DFT results

Q: What does TASK give for a neutral v_Pd center in orthorhombic MgPd2Au5 in Pbam (32 atoms per supercell)?
A: The density of states N(E) averaged over approximately E_F ± 0.4 eV is 0.253 states/eV per atom.

Task: estimate the PBEsol result for orthorhombic K2NaLi3Ni2O4 in C222.
Answer: mass per unit volume 3.111 g/cm3, mean nearest-neighbor separation 2.072 Å, lattice constant a 5.946 Å, lattice parameter b 9.156 Å, lattice parameter c 5.949 Å and average bond length from Na to its 4 closest atoms 2.291 Å

Task: estimate the HSEsol result for the (110) face of orthorhombic SiGe in Fmmm (H-passivated thin film, t = 12.7 Å).
Answer: calculated min. direct gap 1.537 eV

Task: estimate the vdW-DF3-opt2 result for the (100) surface of IrPt in P4/nmm (6.8 Å film).
Answer: density of states N(E) averaged over approximately E_F ± 0.2 eV 1.518 states/eV per atom

Q: What does PBEsol give for a Cd_Ti center in triclinic MnTiVSe4 in P1 (1 out of 4)?
A: The energy of substitution is 2.91 eV.

Q: What does PBEsol+DMFT give for spinel MnFe2O4 in Fd-3m?
A: The largest lasting magnetic moment of any d shell in the paramagnetic regime is 4.807 Bohr magnetons and the maximum instantaneous local moment of a d shell is 4.826 Bohr magnetons.

Task: estimate the LDA result for a Hg_Zn center in orthorhombic CdZnGeO4 in Imma (1 out of 4) (remark: doubtful: it includes the strain energy of another functional's geometry).
Answer: energy of substitution 2.97 eV

Task: estimate the HSE06 result for Sb substituting for Si (next to 4 Si) in SnGe2Si5 in I-42m (1 in 25).
Answer: calculated widest DOS gap near the Fermi level E_F 1.045 eV and calculated energy of the lowest unoccupied state relative to the highest occupied state 0.000 eV

Task: estimate the PBEsol result for a (100) film of SrAg2GaS4 (about 10 Å thick (on the ordered crystal's own axes)).
Answer: lattice constant a 6.732 Å, lattice parameter b 7.395 Å, mean nearest-neighbor separation 2.399 Å and thickness d from the bottommost to the topmost atom 9.380 Å

Task: estimate the r2SCAN result for an Al_Cd center (site 1 of 4) in triclinic Cd4HgS4Se in P1 (1 out of 12).
Answer: lattice constant a 4.192 Å, lattice parameter b 5.910 Å, lattice parameter c 11.11 Å, average nearest-neighbor distance at the 4-coordinate dopant site 2.326 Å and relative change in mean atomic volume -0.499 %

Q: What does HSE06 give for rhombohedral CaYPTe in R3m?
A: The C44 is 44.13 GPa, the ν (Hill average) is 0.221, the longitudinal sound velocity v_l (polycrystalline) is 5.066 km s⁻¹, the shear sound speed (polycrystalline) is 3.031 km s⁻¹ and the Debye temperature from elastic wave velocities is 331.9 K.

Task: estimate the r²SCAN+SOC result for a Cd_Zn center in tetragonal MgAuZn2 in I4/mmm (1 out of 16) (remark: doubtful: it includes the strain energy of another functional's geometry).
Answer: energy of substitution 0.27 eV

Q: What does HSEsol give for a nanosheet of trigonal MgMn2O8 in P-3m1 (2 ML) (remark: doubtful)?
A: The conduction-band effective mass is 3.41 m_0.

Task: estimate the HSE06 result for tetragonal Hf6TiN7 in I4/mmm.
Answer: density of states N(E) averaged over approximately E_F ± 0.4 eV 0.281 states/eV per atom

Q: What does HSE06 give for a Pt_Pd center in monoclinic SrCa2YPd in P2/m (1 out of 6)?
A: The density of states N(E) averaged over approximately E_F ± 0.4 eV is 0.718 states/eV per atom.

Q: What does PBEsol give for the (010) face of orthorhombic NbW3Mo8 in Cmmm (4.7 Å thick)?
A: The specific surface energy is 3.95 J m-2.

Task: estimate the PBEsol result for a (110) film of Co4Cu (about 12 Å thick ({210} on the underlying cubic axes)).
Answer: lattice constant a 3.496 Å, lattice parameter b 7.775 Å, mean nearest-neighbor separation 2.389 Å and thickness d from the bottommost to the topmost atom 10.64 Å

Q: What does PBEsol give for a W_Cu center in stannite Cu2ZnGeSe4 in I-42m (1 out of 8)?
A: The energy of substitution is 3.07 eV.

Q: What does PBEsol give for a neutral Cl_Au center in tetragonal Rb2CuAuCl6 in I4/mmm (40 atoms per supercell) (remark: doubtful)?
A: The cell spin magnetic moment is 0.375 Bohr magnetons and the max. atomic spin moment m_s is 0.155 Bohr magnetons.

Task: estimate the PBEsol+D3(BJ) result for the (11-20) surface of CsKCd2Sb2 in P-3m1 (9.6 Å film).
Answer: ionization potential 3.69 eV

Q: What does r2SCAN give for a neutral v_Tl center in tetragonal AgTlI2 in I4/mcm (32 atoms per supercell)?
A: The calculated widest DOS gap near the Fermi level E_F is 2.319 eV and the calculated energy of the lowest unoccupied state relative to the highest occupied state is 0.000 eV.

Task: estimate the r²SCAN+rVV10 result for the (100) face of tetragonal TiCoNiZn in I-4m2 (5.8 Å thick).
Answer: specific surface energy 2.66 J m-2

Q: What does PBEsol give for a neutral v_P center in hexagonal LiSrP in P63/mmc (24-atom host supercell, chemical potentials taken from the elemental phases)?
A: The defect formation enthalpy ΔH_f is 4.18 eV.

Q: What does HISS+SOC give for an As_Si center (next to 3 Co and 1 Ni) in rhombohedral TaCoNiSi3 in R3m (1 out of 12)?
A: The density of states N(E) averaged over approximately E_F ± 0.4 eV is 0.250 states/eV per atom.